Simulation summary

Crystal  Case  Method  Remark  Fermi level above the amorphous HfO2 VBM at which charge states +2 and +1 have equal formation energy [eV]  Fermi level above the amorphous HfO2 VBM at which charge states +1 and 0 have equal formation energy [eV]
O-deficient site (V_O) with 2 H added, close to the a-HfO2/a-SiO2 interface  at a depth of 5.5 Å in amorphous HfO2 from interface 1  HISS  one site in one model; a metastable level in HSE06; the same calculation in HSE06 missed its lab check  5.58  2.94